DFT results

We ran r2SCAN on HSE06 geometries on substitutional palladium in diamond cubic Si (charge -1, spin 1/2, about C1 symmetry, nucleus: Si with 3 Si at 2.34 to 2.38 Å and 1 Pd at 2.36 Å, 2.36 Å from the atom with the most spin) (remark: not the lowest state that a search found; the ground state is unsure; rough, as it's sensitive to the k-mesh; the isotropic part lacks core polarization) and found that its isotropic part of the ²⁹Si hyperfine tensor is -115 MHz and its axial component b of the ²⁹Si hyperfine tensor (A∥ = a + 2b) is -16.0 MHz.

When the titanium-vacancy pair (Ti_Si–V_N) in β-Si3N4 [No. 176] (charge -2, spin 1/2, on the N site with 3 Si at a mean 1.74 Å, about Cs symmetry, nucleus: Si with 4 N at 1.67 to 1.76 Å, 3.2 Å from the atom with the most spin, mean of 2 alike) is calculated with HSE (remark: the isotropic part lacks core polarization), the isotropic part of the ²⁹Si hyperfine tensor is -7.39 MHz and the axial component b of the ²⁹Si hyperfine tensor (A∥ = a + 2b) is -0.55 MHz.

We ran HSE on F on C's site next to a vacancy of Si in 4H-SiC [P63mc] (4H polytype, charge +2, spin 3/2, on the hexagonal site of Si and the quasi-cubic site of C, about Cs symmetry, nucleus: Si with 4 C at 1.85 to 1.90 Å, 1.85 Å from the atom with the most spin, mean of 2 alike, the lower in isotropic coupling's size of 2 such) (remark: a state with opposed spins is lower; not HSE06's ground state; the isotropic part lacks core polarization) and found that its isotropic part of the ²⁹Si hyperfine tensor is 11.0 MHz and its axial component b of the ²⁹Si hyperfine tensor (A∥ = a + 2b) is 0.13 MHz.

When the boron-carbon pair (B_Si–C_O) in α-quartz SiO2 [No. 154] (charge -1, spin 1, about C1 symmetry, nucleus: Si with 3 O at 1.63 to 1.64 Å and 1 C at 1.78 Å, 1.78 Å from the atom with the most spin) is calculated with HSE (remark: the isotropic part lacks core polarization), the isotropic part of the ²⁹Si hyperfine tensor is 28.1 MHz and the axial component b of the ²⁹Si hyperfine tensor (A∥ = a + 2b) is 2.75 MHz.